Calculated properties

Q: What does rev-vdW-DF2 give for S substituted for one N atom 0.8 Å below the N-terminated ε-TaN(101̄1) surface (relaxed S position: off-site)?
A: The height of the sulfur atom over the uppermost atoms of the pristine surface is 1.10 Å, the off-site relaxation distance of sulfur is 2.13 Å, the d_min(S–Ta) is 2.39 Å, the Bader charge of the sulfur atom is -0.90 e and the maximum host-atom displacement Δr_max is 0.20 Å.